tetragonal ordered Zr0.25Ti0.75O2 in P-4m2, #115, -2.4% equibiaxial strain in (110); DFT (r2SCAN); average electron effective mass 0.70 m₀
rhombohedral CuGaPCl in R3m, #160, +4.5% [0001] uniaxial strain, lateral dimensions fixed; DFT (PBE) (remark: without LO-TO splitting); top zone-centre optical mode 375 cm^-1
trigonal TiNbAlC in P-3m1, #164, -0.75% equibiaxial strain in (0001); RPBE; density of states within about 0.2 eV of the Fermi energy 0.298 states/eV per atom
trigonal Na2CoNiO4 in P-3m1, #164; DFT (PBEsol); average volume per atom 9.5 A^3/atom
trigonal ordered Sn1.5Ge0.5C in P3m1, #156; PBE+SOC; calculated electronic band gap 0.00 eV
Hf4TiCN4 in R3m, -0.75% uniaxial strain along [11-20]; SevenNet-l3i5 (machine-learned potential); average volume per atom 11.4 A^3/atom
monoclinic ordered Sn0.2Si0.3Ge0.5 in Cm, #8; PET-OMAD-S (machine-learned potential); compression modulus 63 GPa
In2AlN3 in I-4m2; DFT-LDA; reciprocal of the direction-averaged inverse hole effective mass 0.249 m₀; polycrystalline shear modulus in the Voigt-Reuss-Hill approximation 65.89 GPa; polycrystalline Young's modulus (Hill) 173.4 GPa; elastic constant C11 271.3 GPa; elastic constant C12 66.55 GPa
Ta3Ti2WN6 in P3, +1.2% biaxial strain in the (0001) plane; DFT (PBE); cell length a 5.236 Å; c-axis lattice parameter 5.725 Å; calculated density 11.07 g/cm³; nearest-neighbor distance averaged over all atoms 2.065 Å; shortest Ta–neighbor distance in the first coordination shell 2.156 Å; longest Ta bond length in the first coordination shell 2.180 Å
rhombohedral LaSc2LuO6 in R3, #146; r2SCAN+D3(BJ)-ATM; polycrystalline shear modulus in the Voigt-Reuss-Hill approximation 76.52 GPa; polycrystalline Young's modulus (Hill) 197.2 GPa; elastic constant C11 303.8 GPa; elastic constant C12 141.4 GPa; elastic constant C13 93.90 GPa
hexagonal TaWN2 in P-6m2, #187; PET-OMat-S (machine-learned potential); heat of formation -0.69 eV atom⁻¹
B1 cadmium monosulfide; TASK; calculated electronic band gap 1.28 eV [lab value: CdS (wurtzite, P63mc): band gap = 2.42 eV (at Γ)]
WMo2C3 in P-6m2; DFT (PBEsol); density of states within about 0.4 eV of the Fermi energy 0.205 states/eV per atom
tetragonal NaMnBi in P4/nmm, #129, +1.5% equibiaxial strain in (110); PBE0; calculated electronic band gap 1.68 eV
tetragonal MgSn5O6 in P4mm, #99, +1.5% equibiaxial strain in (001); HSE06@PBE; calculated minimum vertical band gap 2.159 eV
rhombohedral Mn3Fe3O8 in R-3m, #166; vdW-DF-cx (remark: not the ground state); density of states within about 0.4 eV of the Fermi energy 0.938 states/eV per atom; spin polarisation of the electronic states near the Fermi level -15.59 %; largest atomic spin magnetic moment 4.126 μB
monoclinic ordered In0.25Ga0.5Al0.25As in Cm, #8, +1.5% strain applied along the [001] axis; GW (G₀W₀@PBE); calculated minimum vertical band gap 1.351 eV
rhombohedral Ag5Ge2 in R-3m, #166, -0.5% equibiaxial strain in (10-10); DFT (PBEsol); cell length a 4.481 Å; c-axis lattice parameter 21.59 Å; calculated density 9.138 g/cm³; nearest-neighbor distance averaged over all atoms 2.652 Å; shortest Ag–neighbor distance in the first coordination shell 2.611 Å; longest Ag bond length in the first coordination shell 3.481 Å
cubic ordered AlSb0.25As0.75 in P-43m, #215; PBE0; calculated electronic band gap 2.15 eV
rhombohedral LiBiO2 in R-3m, #166; HSE06+D3(BJ)-ATM; calculated minimum vertical band gap 2.424 eV
trigonal ordered In0.375Ga0.625Sb in P3m1, #156; RPBE (remark: doubtful: it includes the strain energy of another functional's geometry); heat of formation -0.15 eV atom⁻¹
GaS, sheet; revTPSS; valence band maximum below the vacuum level 6.36 eV
tetragonal Sr2ScAsO6 in P4/mmm, #123; DFT (PBEsol); average volume per atom 12.2 A^3/atom
trigonal NaAgF2 in P3m1, #156; DFT (PBE); average volume per atom 14.2 A^3/atom
rhombohedral GaBAsSb in R3m, #160; DFT (PBEsol); lowest q = 0 optical phonon frequency ν_opt (minus sign if imaginary) 33.04 cm^-1
YLuSi2O7 in C2, at 6 GPa; DFT (PBEsol) (remark: without LO-TO splitting); top zone-centre optical mode 1094 cm^-1
tetragonal ordered PbZr0.5Ti0.5O3 in P4/mmm, #123; DFT (r2SCAN) (remark: doubtful: it includes the strain energy of another functional's geometry); heat of formation -2.64 eV atom⁻¹
trigonal ordered Mg0.25Cd0.5Zn0.25S in P3m1, #156, -3.6% [11-20] uniaxial strain, lateral dimensions fixed; HSE06@PBE; calculated minimum vertical band gap 2.620 eV
trigonal CsAg3O2 in P-3m1, #164; PET-MAD-S 1.6 (machine-learned potential); average volume per atom 24.6 A^3/atom
monoclinic ordered Sb2S1.5Se1.5 in Pm, #6; PBE+D3(BJ); cell length a 11.14 Å; b-axis lattice constant 3.914 Å; c-axis lattice parameter 11.40 Å; calculated density 5.483 g/cm³; nearest-neighbor distance averaged over all atoms 2.611 Å; angle between the a and c axes of the conventional cell 90.96 °
hexagonal Ti6AlSiC4 in P-6m2, #187, +2% equibiaxial strain in (0001); DFT (PBE); average volume per atom 12.8 A^3/atom
trigonal TiSiC2 in P3m1, #156; PET-OMAD-S (machine-learned potential); polycrystalline shear modulus in the Voigt-Reuss-Hill approximation 77.57 GPa; polycrystalline Young's modulus (Hill) 203.6 GPa; elastic constant C11 321.5 GPa; elastic constant C12 108.3 GPa; elastic constant C13 104.7 GPa; elastic constant C33 349.6 GPa